DFT results

Calculations on the band of the symmetric Si-C stretch of CH3 bonded to Si (mixed with the symmetric Si-O stretch of O bonded to two Si; one mode per cell) at the reacting site before the step O-SiMe3* + SiCl4 → O-SiCl3* + SiMe3Cl (earlier: SiMe3(NMe2) binds at O-H and loses NMe2 as HNMe2) on α-cristobalite SiO2(101) with 4.9 single silanols per nm² (1.6 nm² cell) with DFT-PBEsol (remark: not checked against measurements; less sure, as it couples to atoms that were held; rough, from few k-points) yield an absolute IR intensity A per cell (E ∥ surface, both directions summed) of 1.7 km/mol.